Calculated properties

[Hf(C2H3O2)2(OH)2(H2O)2] species in an aqueous medium, pentagonal bipyramidal, singlet, ligand bound by 3 carboxyl O; ligand, in any protonation state: acetate
functional: ωB97M-V/SMD//B3LYP-D4 with no outer waters
smallest Hf–O_carboxyl WBI: 0.35
largest hafnium–carboxyl oxygen Wiberg bond order: 0.46
lowest Hf–OH Wiberg bond index: 0.79
maximum Hf–OH Wiberg bond index: 0.88
Hf–OH2 Wiberg bond index: 0.35